With HISS, we obtain for a Mo vacancy near the amorphous SiO₂/monolayer MoS₂ interface (interface 1, 3.1 Å into the single-layer MoS₂, bonded to 6 S) (remark: one site in one model; includes a wider rearrangement of the stack; the carrier is trapped on other atoms nearby; a broken-symmetry spin state; the same calculation in HSE06 missed its lab check) a transition level above valence band of monolayer MoS2 (0/-1) of 1.00 eV and a transition level above valence band of monolayer MoS2 (-1/-2) of 1.47 eV. With TASK, we obtain for an O vacancy near the interface of amorphous Al2O3 on monolayer MoS2 (2.6 Å into the amorphous Al2O3 from interface 2, at a site bonded to 3 Al) (remark: one site in one model; one charge is only metastable; the same calculation in HSE06 missed its lab check) a transition level above valence band of monolayer MoS2 (+1/0) of 2.12 eV.